crystal  case  theory  remark  E_des of the etch product [eV]
Ir(111) + adatom  reaction IrCl2(CO)3* → IrCl2(CO)3(g) at the added Ir atom (originally bonded to 3 Ir), surface unit cell of 1.59 nm²  RPBE//r2SCAN+rVV10  not checked against measurements; a state may be metastable  2.15
bare amorphous HfO2 surface  reaction Hf(tfac)4* + 4 H* (on O) → Hf vacancy holding 4 H + Hf(tfac)4(g) (tfac = trifluoroacetylacetonate) at a top Hf atom (originally bonded to 5 O), surface unit cell of 1.19 nm²  r2SCAN+rVV10  not checked against measurements; a state may be metastable; crowded by its periodic images; one patch of a glass that a learned potential made  2.62
InF3(01-12)  reaction In(CH3)* + 2 F* → In vacancy + InF2(CH3)(g) at a top In atom (originally bonded to 6 F), 1.17 nm² cell  RPBE//r2SCAN+rVV10  not checked against measurements  2.31
amorphous HfF4 (a-HfF4)  reaction Hf(CH3)4* → Hf vacancy + Hf(CH3)4(g) at a top Hf atom (originally bonded to 6 F), surface unit cell of 1.39 nm²  ωB97M-V//r2SCAN+rVV10  not checked against measurements; one site of one small amorphous model  1.99
a-Al2O3 with an areal fluorine density of 7.2×10¹⁴ cm⁻²  reaction Al(OCH3)2* + F* → Al vacancy + AlF(OCH3)2(g) at a top Al atom (originally bonded to 2 O and 2 F), surface unit cell of 1.11 nm²  RPBE//r2SCAN+rVV10  not checked against measurements; one patch of a glass that a learned potential made; the surface is metastable, as it has a lower form  1.84
LaF3(0001)  reaction La(THF)* + 3 F* → La vacancy + LaF3(THF)(g) at a top La atom (originally bonded to 9 F), 1.33 nm² cell  r2SCAN+rVV10  not checked against measurements  6.23
MnCl2 (10-14)  reaction Mn(CO)* + 2 Cl* → Mn vacancy + MnCl2(CO)(g) at a top Mn atom (originally bonded to 5 Cl), surface unit cell of 1.58 nm²  HSE06-D3(BJ)//r2SCAN+rVV10  not checked against measurements  3.04
HfF4(100)  reaction HfBr3* + F* → Hf vacancy + HfFBr3(g) at a top Hf atom (originally bonded to 6 F), 1.52 nm² cell  r2SCAN+rVV10  not checked against measurements; a state may be metastable  2.91
YF3 (010)  reaction Y(OCH3)3* → Y vacancy + Y(OCH3)3(g) at a top Y atom (originally bonded to 8 F), surface unit cell of 1.66 nm²  HSE06-D3(BJ)//r2SCAN+rVV10  not checked against measurements; a state may be metastable  5.82
anatase TiO2(101) after fluorination to 10.3 F nm⁻²  reaction Ti(CH3)* + 3 F* → Ti vacancy + TiF3(CH3)(g) at a top Ti atom (originally bonded to 4 O and 2 F), surface unit cell of 1.16 nm²  RPBE//r2SCAN+rVV10  not checked against measurements; a state may be metastable  1.14
clean hexagonal La2O3(0001) surface  reaction La(acac)3* + 3 H* (on O) → La vacancy holding 3 H + La(acac)3(g) at a top La atom (originally bonded to 6 O), surface unit cell of 1.20 nm²  rev-vdW-DF2//r2SCAN+rVV10  not checked against measurements; a state may be metastable; crowded by its periodic images  3.62
SnF4(001)  reaction Sn(NH3)* + 4 F* → Sn vacancy + SnF4(NH3)(g) at a top Sn atom (originally bonded to 6 F), 1.65 nm² cell  ωB97M-V//r2SCAN+rVV10  not checked against measurements  4.44
fluorinated monoclinic ZrO2(-111), with 18.0 F per nm²  reaction Zr* + 4 F* → Zr vacancy + ZrF4(g) at a top Zr atom (originally bonded to already come out onto the surface, 6.4 Å from its site, and has 6 F), in a rebuilt form of the surface, 1.33 nm² cell  r2SCAN+rVV10  not checked against measurements; the surface has many rebuilt forms, and lower ones may exist; the surface is metastable, as it has a lower form  2.53
CuCl (110)  reaction Cu(NH2)* → Cu vacancy + Cu(NH2)(g) at a top Cu atom (originally bonded to 3 Cl), surface unit cell of 1.60 nm²  r2SCAN+rVV10  not checked against measurements; the whole slab distorted, so it may not be the real surface  3.73
fluorinated β-Ga2O3(010) with 11.6 F/nm²  reaction GaI3* → Ga vacancy + GaI3(g) at a top Ga atom (originally bonded to 3 F and 2 O), surface unit cell of 1.37 nm²  ωB97M-V//r2SCAN+rVV10  not checked against measurements; a state may be metastable; the surface is metastable, as it has a lower form  3.58
Cu(111) + adatom  reaction CuCl(NH3)* → CuCl(NH3)(g) at the added Cu atom (originally bonded to 3 Cu), surface unit cell of 1.37 nm²  r2SCAN+rVV10  not checked against measurements; a state may be metastable  2.00
fluorinated bixbyite In2O3(111), with 3.4 F per nm²  reaction InH* + 2 F* → In vacancy + InHF2(g) at a top In atom (originally bonded to 3 O and 3 F), 1.78 nm² cell  RPBE//r2SCAN+rVV10  not checked against measurements; a state may be metastable  2.65
β-ZrF4 (100) facet  reaction ZrH* + 3 F* → Zr vacancy + ZrHF3(g) at a top Zr atom (originally bonded to 6 F), surface unit cell of 1.54 nm²  r2SCAN+rVV10  not checked against measurements  3.33
α-phase AlF3(11-20)  reaction AlH3* → Al vacancy + AlH3(g) at a top Al atom (originally bonded to 5 F), surface unit cell of 1.39 nm²  rev-vdW-DF2//r2SCAN+rVV10  not checked against measurements; a state may be metastable  2.70
Ru(0001) + adatom  reaction Ru(HCOO)2* → Ru(HCOO)2(g) at the added Ru atom (originally bonded to 3 Ru), surface unit cell of 1.57 nm²  r2SCAN+rVV10  not checked against measurements; its electronic state is in doubt  4.53
NiCl2(10-14) surface with one added formula unit of NiCl2  reaction Ni(acac)* + Cl* → NiCl(acac)(g) at the added Ni atom (originally bonded to 4 Cl), surface unit cell of 1.44 nm²  r2SCAN+rVV10  not checked against measurements  1.95
amorphous AlOF (a-AlOF)  reaction AlCl2* + F* → Al vacancy + AlFCl2(g) at a top Al atom (originally bonded to 4 F and 2 O), with surface reconstruction, 1.39 nm² surface cell  RPBE//r2SCAN+rVV10  not checked against measurements; a state may be metastable; one site of one small amorphous model  2.42
CaF2 (111)  reaction Ca(CH3)* + F* → Ca vacancy + CaF(CH3)(g) at a top Ca atom (originally bonded to 7 F), surface unit cell of 1.52 nm²  ωB97M-V//r2SCAN+rVV10  not checked against measurements  6.18
MgO (100) surface, no adsorbates  reaction MgCl2(PMe3)2* + 2 H* (on O) → Mg vacancy holding 2 H + MgCl2(PMe3)2(g) at a top Mg atom (originally bonded to 5 O), surface unit cell of 1.41 nm²  RPBE//r2SCAN+rVV10  not checked against measurements; a state may be metastable  0.24
surface-fluorinated wurtzite ZnO(10-10), θ(F) = 11.9 nm⁻²  reaction Zn(acnac)* + F* → Zn vacancy + ZnF(acnac)(g) (acnac = 4-iminopent-2-en-2-olate) at a top Zn atom (originally bonded to 4 F and 1 O), surface unit cell of 1.34 nm²  ωB97M-V//r2SCAN+rVV10  not checked against measurements; the surface is metastable, as it has a lower form  2.72
adsorbate-free Sc2O3(111) (bixbyite)  reaction Sc(acac)3* + 3 H* (on O) → Sc vacancy holding 3 H + Sc(acac)3(g) at a top Sc atom (originally bonded to 5 O), surface unit cell of 1.67 nm²  RPBE//r2SCAN+rVV10  not checked against measurements; a state may be metastable; the last uptake includes an O atom's return to its site  -0.30
GaF3(01-12) at its sixfold site  reaction Ga(hfac)* + 2 F* → Ga vacancy + GaF2(hfac)(g) at a top Ga atom (originally bonded to 6 F), 2.01 nm² cell  RPBE//r2SCAN+rVV10  not checked against measurements  0.85
NiO (100) surface, no adsorbates  reaction Ni(acnac)2* + 2 H* (on O) → Ni vacancy holding 2 H + Ni(acnac)2(g) (acnac = 4-iminopent-2-en-2-olate) at a top Ni atom (originally bonded to 5 O), surface unit cell of 1.38 nm²  RPBE//r2SCAN+rVV10  not checked against measurements  -1.09
CoCl2(10-14) surface with one added formula unit of CoCl2  reaction Co(CH3)2* → Co(CH3)2(g) at the added Co atom (originally bonded to 4 Cl), surface unit cell of 1.49 nm²  rev-vdW-DF2//r2SCAN+rVV10  not checked against measurements; another spin state is close in energy; its electronic state is in doubt  2.50
MgCl2 (10-14)  reaction Mg* + 2 Cl* → Mg vacancy + MgCl2(g) at a top Mg atom (originally bonded to 5 Cl), surface unit cell of 1.56 nm²  RPBE//r2SCAN+rVV10  not checked against measurements  1.98
F-covered monoclinic ZrO2(-111), 18.0 F atoms/nm²  reaction Zr(NH3)* + 4 F* → Zr vacancy + ZrF4(NH3)(g) at a top Zr atom (originally bonded to already come out onto the surface, 6.4 Å from its site, and has 6 F), with surface reconstruction, 1.33 nm² surface cell  rev-vdW-DF2//r2SCAN+rVV10  not checked against measurements; includes a rearrangement of the surface; the surface has many rebuilt forms, and lower ones may exist; the surface is metastable, as it has a lower form  2.13
CuI (110)  reaction Cu(py)* + I* → Cu vacancy + CuI(py)(g) (py = pyridine) at a top Cu atom (originally bonded to 3 I), surface unit cell of 1.52 nm²  RPBE//r2SCAN+rVV10  not checked against measurements; includes a rearrangement of the surface; the vacancy's form may be peculiar to r2SCAN+rVV10  0.34